First-principles data

r2SCAN run on Sc4PAsBi2 (P2/m), -3% biaxial strain in the (010) plane finished: calculated electronic band gap = 0.0 eV
PBEsol run on PbZn₄S₃Se₂ (I4mm, #107) finished: formation energy per atom = -0.4 eV atom⁻¹
HSE06 run on La₂ScAlO₆ (R3̄, #148) finished: formation energy per atom = -3.6 eV atom⁻¹
r2SCAN+SOC run on TiMoInC (P6₃mc, #186) finished: volume = 15 Å3/atom
BEEF-vdW run on Ge₆Se₅Te (C2/m, #12), under uniaxial strain of +1% in the [010] direction finished: volume = 25 Å3/atom
r2SCAN run on Ti₂Si (Cmcm, #63), keeping the Ti₂Ga lattice finished: calculated electronic band gap = 0.0 eV
PBEsol run on Co5PtCu (I4mm) finished: volume = 11 Å3/atom
PBEsol run on Zn₂HfSiO₆ (R3, #146) finished: c13 = 143.1 GPa, c44 = 107.2 GPa, transverse elastic wave velocity in the polycrystal = 3.824 km/s, Debye temperature Θ_D from the average sound velocity = 590.9 K
r2SCAN run on CuHg₂AlTe₄ (Pmn2₁, #31), under uniaxial strain of -3% in the [100] direction finished: calculated direct gap E_g,dir = 0.383 eV
PBEsol run on NiAuCu₂In₈ (I4/mmm, #139) finished: min. optical phonon freq. at Γ (imag. as negative) = 68.16 1/cm
r2SCAN+rVV10 run on Ti₂ZrSe₅Te (P3m1, #156), biaxially strained by +3% in the (0001) plane (remark: doubtful: the average over energy may be far from the value at the Fermi level itself, and can even change the other way) finished: near-Fermi-level density of states (DOS, window half-width ≈ 0.2 eV) = 0.221 states/eV per atom
rVV10 run on VPt₃Se₄Te₄ (P3m1, #156), FM spin arrangement finished: near-Fermi-level density of states (DOS, window half-width ≈ 0.4 eV) = 0.485 states/eV per atom, spin polarization P close to the Fermi level = 37.54 %, maximum atom-resolved spin moment = 1.634 μ_B
MS1 run on CrFe₅Al₂ (I4/mmm, #139) finished: calculated electronic band gap = 0.0 eV
r2SCAN run on BaSbH (P1, #1) finished: calculated direct gap E_g,dir = 0.637 eV
TPSSh run on Ge₄STe₃ (R3m, #160) finished: calculated electronic band gap = 0.7 eV
SCAN run on MgRuO₄ (I4₁/amd, #141) finished: maximum atom-resolved spin moment = 0.000 μ_B
r2SCAN run on orthorhombic Ta₃N₅, under uniaxial strain of -1.5% in the [001] direction finished: calculated direct gap E_g,dir = 1.794 eV
PBEsol run on Mn3NbZn8 (P3m1), at 15 GPa finished: near-Fermi-level density of states (DOS, window half-width ≈ 0.4 eV) = 0.561 states/eV per atom, spin polarization P close to the Fermi level = -18.36 %, maximum atom-resolved spin moment = 2.817 μ_B
optB88-vdW run on BaLaFe₄O₇ (I4̄, #82) finished: calculated electronic band gap = 0.0 eV
LAK run on InGa₂AlP₂N₂ (P2, #3) (remark: doubtful: the gap is so narrow that the bands may be crossed or inverted) finished: calculated direct gap E_g,dir = 0.186 eV
EAM (force field) run on TaNi (Pm3̄m, #221) (remark: doubtful: the cell is unstable against strain in DFT) finished: bulk modulus = 157 GPa
r2SCAN run on RhAgNiAl5 (P3m1), at 4 GPa finished: volume = 15 Å3/atom
PET-OMat-S (machine-learned potential) run on LuCu₄Al₈ (I4/mmm, #139) finished: formation energy per atom = -0.3 eV atom⁻¹
rev-vdW-DF2 run on HfZr2PtSe8 (P1) finished: formation energy per atom = -1.1 eV atom⁻¹